Simulation summary

1. SrRuO3 (I4/mcm), Hf substituting for Ru, 1 in 8: r2SCAN average DOS within approximately ±0.4 eV of the Fermi level 0.248 states/eV per atom, spin polarization ratio near the Fermi energy -85.97 %, total magnetic moment per cell 14 Bohr magnetons, largest single-site spin moment (m_max) 1.351 Bohr magnetons
2. Pd5Zn2Si (Pbam), (100) surface, 10.7 Å film: HSE12s electron work function 4.43 eV
3. Heusler Co2MnGa(110), 6.0 Å thick layer: rSCAN average DOS within approximately ±0.2 eV of the Fermi level 0.936 states/eV per atom, spin polarization ratio near the Fermi energy -19.96 %, largest single-site spin moment (m_max) 3.469 Bohr magnetons
4. Sc3RuCoAl4 (P-6): MACE-MPA-0 (machine-learned potential) volume per atom 16.7 Å^3/atom